DFT results

Li4BeCl6 (Cc, #9) / r2SCAN+rVV10 / net moment 0.00 μB/atom
AuCrS2 (R-3m, #166) / r2SCAN / largest atomic moment 2.74 μB / magnetisation 0.00 T / lead of parallel spins over the best other order -5 meV per magnetic atom
HfSeS (P3m1) / HSE06 / theoretical band gap 1.43 eV
In5Bi3 (I4/mcm, #140), (310) surface plane / r2SCAN+rVV10 / work function 4.17 eV